First-principles data

We ran harmonic transition-state theory on RPBE//rev-vdW-DF2 on cyclo[C(CH3)CH2CH2CH2CH]* → cyclo[C(CH3)CH2CH2CHCH]* + H* on Ir(100) and found that its log₁₀ of the forward rate constant kf (s⁻¹) at 200 °C is 8.8, its log₁₀ of the forward rate constant kf (s⁻¹) at 300 °C is 9.5, its log₁₀ of the forward rate constant kf (s⁻¹) at 400 °C is 10.1, its common logarithm of the rate constant of the back reaction in s⁻¹ per site, at 300 °C and unit coverages is 6.1 and its log10 of the fraction of gas-phase collisions with the surface that lead to reaction at 300 °C is -6.8. When the reaction CH3CH2OH* → CH2CH2OH* + H* on Rh(111) precovered with 2.5 Me-amd per nm² (1.57 nm² cell, Me-amd: N,N'-dimethylacetamidinate) is calculated with harmonic transition-state theory on optB88-vdW//rev-vdW-DF2 (remark: the same calculation in rev-vdW-DF2 missed its lab check on clean surfaces' barriers), the log₁₀ of the forward rate constant kf (s⁻¹) at 200 °C is 3.3, the log₁₀ of the forward rate constant kf (s⁻¹) at 300 °C is 4.9, the log₁₀ of the forward rate constant kf (s⁻¹) at 400 °C is 6.0 and the common logarithm of the rate constant of the back reaction in s⁻¹ per site, at 300 °C and unit coverages is 8.4. We ran harmonic transition-state theory on RPBE//rev-vdW-DF2 on the dissociation of adsorbed (CH3)3CNH2 into adsorbed (CH3)3CNH and H on N(CH3)2-precovered Mo(110) (3.6 N(CH3)2 per nm²) (slab cell with a surface area of 1.12 nm²) (remark: the layer rearranges into a higher form than its reference, and a lower one may exist; may be too fast, as any rise to the separated fragments isn't counted; the reactant is unbound in this method, so this means little) and found that its log₁₀ of the forward rate constant kf (s⁻¹) at 200 °C is 2.8, its log₁₀ of the forward rate constant kf (s⁻¹) at 300 °C is 4.6 and its log₁₀ of the forward rate constant kf (s⁻¹) at 400 °C is 5.9. When the reaction CH3OH* → CH3* + OH* on Ru(10-15) precovered with 1.2 dmpd per nm² (1.69 nm² cell, dmpd: 2,4-dimethylpentadienyl) is calculated with harmonic transition-state theory on r2SCAN+rVV10//rev-vdW-DF2 (remark: the same calculation in rev-vdW-DF2 missed its lab check on clean surfaces' barriers), the log₁₀ of the forward rate constant kf (s⁻¹) at 200 °C is -1.6, the log₁₀ of the forward rate constant kf (s⁻¹) at 300 °C is 1.1, the log₁₀ of the forward rate constant kf (s⁻¹) at 400 °C is 3.0, the common logarithm of the rate constant of the back reaction in s⁻¹ per site, at 300 °C and unit coverages is -10.8 and the log10(sr) at 300 °C, with sr the reactive sticking coefficient without blocking by the layer is -5.8.